AgGaO2 (P3m1) by PBE -> lowest Γ-point phonon frequency excluding acoustic modes (imaginary reported as negative) 18.18 1/cm
Li2FeP2Te6 (P312, no. 149) by PET-OMat-S (machine-learned potential) -> lowest Γ-point phonon frequency excluding acoustic modes (imaginary reported as negative) 36.51 1/cm
ordered In0.5Ga0.5N (P3m1, no. 156), uniaxially strained by -4.5% along [1-100], zero transverse strain by GFN1-xTB (tight binding) -> lowest Γ-point phonon frequency excluding acoustic modes (imaginary reported as negative) 76.43 1/cm
B2NAs (P-6m2, no. 187) by rev-vdW-DF2 -> lowest Γ-point phonon frequency excluding acoustic modes (imaginary reported as negative) -274.1 1/cm
YIn2GaO6 (R3, no. 146) by MACE-MPA-0 (machine-learned potential) -> lowest Γ-point phonon frequency excluding acoustic modes (imaginary reported as negative) 127.9 1/cm
Li3Cu3NAs (Pmmm, no. 47) by PET-OMAD-S (machine-learned potential) -> lowest Γ-point phonon frequency excluding acoustic modes (imaginary reported as negative) -242.3 1/cm
CaSnGe2 (P4/mmm) by PET-OMAD-S (machine-learned potential) -> lowest Γ-point phonon frequency excluding acoustic modes (imaginary reported as negative) -60.55 1/cm
TiCu (P4/nmm, no. 129), -3% (001) biaxial strain by LDA -> lowest Γ-point phonon frequency excluding acoustic modes (imaginary reported as negative) 198.3 1/cm